DFT results

| compound | space group | system | theory | result |
|---|---|---|---|---|
| titanite-type CaAlSiO4F | - | - | r²SCAN | density 3.44 g/cm³; energy above competing phases -1 meV/atom; cohesive energy 6.26 eV/atom |
| La2Pd4GaGe3 | P-4m2 | (101) surface plane | r²SCAN | surface energy 1.3 J/m² |
| PtSe | P42/m | - | r²SCAN+rVV10 | density 11.61 g/cm³; energy above competing phases 26 meV/atom; cohesive energy 4.77 eV/atom |
| ordered HgSn0.5Si0.5P2 | I-4 | - | DD-r²SCANH with spin-orbit coupling | excess of the least direct gap over the band gap by DD-r2SCANH 0.00 eV |